First-principles data

formula  symmetry  method  remark  enthalpy of mixing ΔH_mix from the Pm-3m end members CsCl and RbCl [meV atom⁻¹]
Cl3Cs2Rb  P-3m1  WC  doubtful: it includes the strain energy of another functional's geometry  6.342